First-principles data

GdAu2Zn3 (P6/mmm)
functional: DFT (r2SCAN)
width of hyperbolic range: 0.00 eV
mean interband ε2 from 800 to 2500 nm: 42

BaCaMgGa (F-43m)
functional: DFT (r2SCAN)
colour CIELAB (L*): 84
colour CIELAB (a*): -5
colour CIELAB (b*): 0.00
colour CIELAB (C*): 5